PBEsol+DMFT at 600 K with a fixed double counting, paramagnetic run on ScMnNi4 [F-43m], double counting: fixed, kelvin: 600 finished: DMFT-calculated electronic gap of the paramagnet = 0.0 eV, largest screened local moment along one axis from paramagnetic DMFT = 3.8 Bohr magnetons, largest equal-time local moment ⟨m_z²⟩^(1/2) from dynamical mean-field theory (DMFT) = 3.91 Bohr magnetons